Within GGA-PBEsol, LiRuC2O6 in R-3 is found to have a bulk elastic modulus of 83 GPa.